OFR2 run on ordered PtPd5As0.5P0.5 [I4/mmm, No. 139] (remark: doubtful: it includes the strain energy of another functional's geometry) finished: mixing energy relative to PtPd5As and PtPd5P in the P4/mmm structure = 3.007 meV per atom